Formula; Symmetry; System; Functional; Remark; Work function [eV]
Zr2Ge; P-62m; (10-10) surface, 12.8 Å film; DFT (PBEsol); -; 3.7
Sc2FeIn; P4/mmm; (1 1 0) surface, 6.7-Å-thick slab; PBEsol+SOC; -; 3.9
NbPtPd4; Cmmm; (1 0 0) surface, 7.8-Å-thick slab; r²SCAN+SOC; -; 4.8
Ru2IrSi3; P4/mmm; (101) surface, 5.6 Å film; mBEEF; -; 4.6
SrCa2Pd2; P4/mbm; (1 0 0) surface, 3.9-Å-thick slab; r²SCAN+SOC; -; 2.4
Hf2Zn3; Cmcm; (0 0 1) surface, 6.3-Å-thick slab; r2SCAN meta-GGA; -; 4.4
Sc3Ru2NiSn3; P-62m; (10-10) surface, 6.4-Å-thick slab; HSE06 hybrid DFT; -; 3.8
Cr3Co; Cmcm; (0 0 1) surface, 8.0-Å-thick slab; BEEF-vdW; doubtful; 5.0
HfAgZn; P-6m2; (11-20) surface, 11.3-Å-thick slab; HSE06 hybrid DFT; -; 4.4
Ni2Ag2In5Bi; P3m1; (11-20) surface, 4.5-Å-thick slab; r²SCAN+rVV10; -; 4.1
HfTe4; P4/mcc; (1 1 0) surface, 18.4-Å-thick slab; v2-sregTM; -; 4.5
BaAg2; P6/mmm; (11-20) surface, 14.4-Å-thick slab; HSE06 hybrid DFT; -; 2.8
SrPdCuGe2; I-4m2; (100) surface, 4.3 Å film; HSE12; doubtful; 3.5
TiCoGa2; Cmcm; (0 0 1) surface, 6.2-Å-thick slab; DFT (PBEsol); -; 4.2
Au2Sb; P63/mmc; (11-20) surface, 4.2 Å film; HSE06 hybrid DFT; doubtful; 4.8
HfCoSi; Pnma; (0 0 1) surface, 10.5-Å-thick slab; DFT (PBEsol); -; 3.7